{"compound": "tetragonal GeO2", "system": "oxygen–germanium divacancy, charge -1, spin 1/2, about Cs symmetry, nucleus: Ge with 6 O at 1.75 to 1.99 Å, 4.3 Å from the atom with the most spin", "method": "PBEsol on HSE06 geometries", "⁷³Ge quadrupolar coupling constant [MHz]": 24.0, "Voronoi atomic spin population ρ [electrons]": -0.001}